{"compound": "Ti3Al(0001) on top of PbBrF(001)", "method": "r²SCAN+rVV10 with HSE06 band edges", "remark": "this method failed a lab check: a barrier's change between two metals on one substrate", "p-type Schottky barrier height [eV]": 2.64}
{"compound": "epitaxial SrF2/Si(111)", "method": "r²SCAN with HSE06 band edges", "remark": "this method failed its lab check", "valence band offset E_v(semiconductor) − E_v(insulator) [eV]": 7.08, "barrier from the valence band of the semiconductor to the conduction band of the insulator [eV]": 2.32}
{"compound": "Ti2CCl2 contact to monolayer Bi2Se3", "method": "r²SCAN+rVV10 with HSE06 band edges", "remark": "this method failed a lab check: a barrier's change between two contacts, against spectra", "p-type Schottky barrier height [eV]": 1.538}
{"compound": "interface between Hf3V and a-ZrO2", "method": "r²SCAN with HSE06 band edges", "remark": "a learned potential made the glass; doubtful", "p-type Schottky barrier height [eV]": 4.172}
{"compound": "a-Be2La2O5/GaN", "method": "r²SCAN with hybrid band edges", "remark": "a learned potential made the glass", "valence band offset E_v(semiconductor) − E_v(insulator) [eV]": 0.887}
{"compound": "a-La0.8Ti0.2O1.6/4H-SiC", "method": "r²SCAN with hybrid band edges", "remark": "a learned potential made the glass", "valence band offset E_v(semiconductor) − E_v(insulator) [eV]": 1.948}
{"compound": "a-Hf0.6Al0.4O1.8/GaN", "method": "r²SCAN with hybrid band edges", "remark": "a learned potential made the glass", "valence band offset E_v(semiconductor) − E_v(insulator) [eV]": 1.15}
{"compound": "interface between Be3Sn and a-HfO2", "method": "r²SCAN with HSE06 band edges", "remark": "a learned potential made the glass; doubtful", "p-type Schottky barrier height [eV]": 4.412}
{"compound": "interface between Ca and a-SiO2", "method": "r²SCAN with HSE06 band edges", "remark": "a learned potential made the glass; doubtful", "p-type Schottky barrier height [eV]": 6.214}
{"compound": "a-Pr0.9Sr0.1O1.45/GaN", "method": "r²SCAN with hybrid band edges", "remark": "a learned potential made the glass; 4f levels left out", "valence band offset E_v(semiconductor) − E_v(insulator) [eV]": 0.04}
{"compound": "interface between Bi and a-Al2O3", "method": "r²SCAN with HSE06 band edges", "remark": "a learned potential made the glass; doubtful", "p-type Schottky barrier height [eV]": 4.053}
{"compound": "crystalline Pt3Ir on amorphous Al2O3 with 7 O/nm² between them", "method": "r²SCAN with HSE06 band edges", "remark": "a learned potential made the glass; doubtful", "p-type Schottky barrier height [eV]": 1.73}
{"compound": "amorphous Nb0.6Be0.4O1.63N0.18 on GaN", "method": "r²SCAN with hybrid band edges", "remark": "a learned potential made the glass", "valence band offset E_v(semiconductor) − E_v(insulator) [eV]": 0.782}
{"compound": "a-Zr0.7Ti0.3O2/GaN", "method": "r²SCAN with hybrid band edges", "remark": "a learned potential made the glass", "valence band offset E_v(semiconductor) − E_v(insulator) [eV]": 0.765}
{"compound": "a-Al0.6Hf0.4O1.24N0.31/GaN", "method": "r²SCAN with hybrid band edges", "remark": "a learned potential made the glass", "valence band offset E_v(semiconductor) − E_v(insulator) [eV]": 0.232}
{"compound": "P63/mmc Zr2InN(0001) on Fm-3m PbS(111)", "method": "r²SCAN+rVV10 with HSE06 band edges", "remark": "this method failed a lab check: a barrier's change between two metals on one substrate", "p-type Schottky barrier height [eV]": 0.39}
{"compound": "monolayer BiOCl on Ag(110)", "method": "r²SCAN+rVV10 with HSE06 band edges", "remark": "this method failed a lab check: a barrier's change between two contacts, against spectra", "p-type Schottky barrier height [eV]": 3.947}
{"compound": "interface between Be3Ir and a-HfO2", "method": "r²SCAN with HSE06 band edges", "remark": "a learned potential made the glass; doubtful", "p-type Schottky barrier height [eV]": 4.245}
{"compound": "a-Al0.6Mg0.4O1.11N0.12/GaN", "method": "r²SCAN with hybrid band edges", "remark": "a learned potential made the glass", "valence band offset E_v(semiconductor) − E_v(insulator) [eV]": 0.995}
{"compound": "amorphous Si1O1.22N0.52 on GaN", "method": "r²SCAN with hybrid band edges", "remark": "a learned potential made the glass", "valence band offset E_v(semiconductor) − E_v(insulator) [eV]": 0.194}
{"compound": "a-Al0.6Si0.4O0.38N0.88/4H-SiC", "method": "r²SCAN with hybrid band edges", "remark": "a learned potential made the glass", "valence band offset E_v(semiconductor) − E_v(insulator) [eV]": 0.818}
{"compound": "Zr3Ga on amorphous ZrO2", "method": "r²SCAN with HSE06 band edges", "remark": "a learned potential made the glass; doubtful", "p-type Schottky barrier height [eV]": 4.088}
{"compound": "a-Al0.8Y0.2O1.29N0.14/4H-SiC", "method": "r²SCAN with hybrid band edges", "remark": "a learned potential made the glass", "valence band offset E_v(semiconductor) − E_v(insulator) [eV]": 2.022}
{"compound": "amorphous Zr0.6Ba0.4O1.6 on 4H-SiC", "method": "r²SCAN with hybrid band edges", "remark": "a learned potential made the glass", "valence band offset E_v(semiconductor) − E_v(insulator) [eV]": 2.03}